Calculated properties

According to HISS, orthorhombic V5Si (Cmmm) (at 1.5 GPa) has a density of states N(E) averaged over approximately E_F ± 0.2 eV of 0.477 states/eV per atom. According to DFT-PBEsol, HfSn3O8 (C222) has a ΔE_f of -2.1 eV per atom. According to DFT-r2SCAN, Hg4Se3Te (R-3m) has a ΔE_f of -0.1 eV per atom. At the r²SCAN+rVV10 level, trigonal Ti3S4Se2 (P3m1) (on the lattice of Ge3S4Se2) (remark: without LO-TO splitting) shows a maximum zone-center phonon frequency (no LO-TO splitting) of 379 cm⁻¹. At the AM05 level, rhombohedral WAg5 (R32) shows a ΔE_f of 0.6 eV per atom. According to DFT-r2SCAN, Cs2NaZnF6 (Fm-3m) has a lowest Γ-point phonon frequency excluding acoustic modes (imaginary reported as negative) of 80.95 cm⁻¹. At the DFT-HSE06 level, MgV2O6 (Amm2) shows a lattice parameter a of 5.124 angstrom, a unit-cell edge length b of 5.423 angstrom, a lattice parameter c of 9.612 angstrom, a density ρ of 2.763 g/cm³ and an average nearest-neighbor distance of 1.739 angstrom. At the DFT-PBEsol level, InOF (P21/c) shows a lowest Γ-point phonon frequency excluding acoustic modes (imaginary reported as negative) of 73.15 cm⁻¹. At the PET-OMAD-S (machine-learned potential) level, orthorhombic TaPt (Cmcm) (+1.5% biaxial strain in the (010) plane) shows an average volume per atom of 17 Å^3/atom. According to LAK, tetragonal AlB4N5 (I-4m2) has a calculated band gap E_g of 4.3 eV. According to PET-OMAD-S (machine-learned potential), TiSnTe4 (I-4) has an average volume per atom of 33 Å^3/atom. According to r²SCAN+D3(BJ), SnPt2S4Se2 (P3m1) (+1.5% uniaxial strain along [1-100]) (remark: without LO-TO splitting) has a maximum zone-center phonon frequency (no LO-TO splitting) of 341 cm⁻¹. At the DFT-PBEsol level, cubic molybdenum diarsenide (MoAs2) (Fd-3m) shows a density of states N(E) averaged over approximately E_F ± 0.2 eV of 0.773 states/eV per atom. According to DFT-PBEsol, monoclinic Cu2HgSnSe2Te2 (C2) has an average volume per atom of 27 Å^3/atom. According to DFT-r2SCAN, rhombohedral Al5AsSb4 (R3m) (-1.6% biaxial strain in the (0001) plane) has an ε_⊥ (normal to the (0001) plane) of 0.837 %. At the MACE-MPA-0 (machine-learned potential) level, monoclinic Na2Hf3ZrN6 (Cm) shows an aggregate shear-wave velocity V_S of 3.062 km/s and a Debye characteristic temperature from elastic data of 432.4 K.